Calculated properties

Calculations on Ag2F5Sc [Immm, no. 71] with PET-OMAD-S (machine-learned potential) yield a cell volume per atom of 14.2 Å^3/atom.